Calculated properties

formula  symmetry  functional  result
BaCaTi₂O₆  P4/mmm  DFT (PBE)  lattice constant a 3.952 Å; lattice constant c 7.889 Å; density 4.974 g/cm³; mean distance to the nearest neighbour 2.117 Å; shortest distance from Ti to its first shell of neighbours 1.906 Å; longest distance from Ti to its first shell of neighbours 2.039 Å
W₃MoO₁₂  P4/mmm  SevenNet-0 (machine-learned potential)  elastic constant C44 58.31 GPa; Poisson's ratio (Hill average) 0.279; longitudinal speed of sound in a polycrystal 7.776 km/s; transverse speed of sound in a polycrystal 4.304 km/s; elastic Debye temperature 587.1 K
TaZr₂P₃  I4/mmm  DFT (PBEsol)  lowest optical phonon at the zone centre (negative if imaginary) 65.56 cm⁻¹
TaTiC2  R-3m  PET-OMat-S (machine-learned potential)  volume 10.7 Å³/atom